Computed values

[HSE06 ΔSCF on r2SCAN+rVV10 geometries] bare amorphous HfO2, surface Hf atom (bonded to 5 O, and to S of the adsorbate; 1.7 Å below the adsorbate-free surface's top heavy atom) beside reacted H2S (split into SH (on Hf) and H (on O)), coverage 0.84 per nm² (remark: its lab check passed, but had no case like this; one small patch, and a learned potential made the glass; other products may be lower; less sure for a transition metal in a compound): Hf 4f7/2 CLS relative to the substrate component = 0.00 eV